Computed values

S-doped Mo(111) (one substitutional dopant, site 2.5 Å below the surface) was studied in rev-vdW-DF2, where its height of S above the clean surface's top atoms equals -2.73 Å, its displacement of S from the lattice site equals 0.48 Å, its distance from S to the nearest Mo equals 2.32 Å, its Bader charge of S equals -0.94 e and its largest displacement of a host atom equals 0.44 Å.

Within rev-vdW-DF2, the CoAl(110) slab with one S atom substituted at the Co site 4.1 Å below its Al/Co-terminated surface is found to have a height of S above the clean surface's top atoms of -3.60 Å, a displacement of S from the lattice site of 0.65 Å, a distance from S to the nearest Al of 2.28 Å, a distance from S to the nearest Co of 2.43 Å, a Bader charge of S of -1.50 e and a largest displacement of a host atom of 0.46 Å.

the Ti5Si3(0001) slab with one S atom substituted at the Ti site 1.1 Å below its Si/Ti-terminated surface (relaxed S position: off-site) was studied in rev-vdW-DF2 (remark: metastable, as the impurity lies over 1 eV lower away from the site), where its height of S above the clean surface's top atoms equals -0.38 Å, its displacement of S from the lattice site equals 1.10 Å, its distance from S to the nearest Si equals 2.20 Å, its distance from S to the nearest Ti equals 2.41 Å, its Bader charge of S equals -1.19 e and its largest displacement of a host atom equals 0.65 Å.

Within rev-vdW-DF2, S at a subsurface interstitial site of Si-terminated IrSi(011) (axes b < a < c, 1.3 S atoms/nm², most stable site 2.15 to 4.3 Å deep) (remark: a whole plane shifted sideways, so it may depend on the slab's size) is found to have a height of S above the clean surface's top atoms of -4.39 Å, a distance from S to the nearest Si of 2.09 Å, a distance from S to the nearest Ir of 2.22 Å and a Bader charge of S of -0.63 e.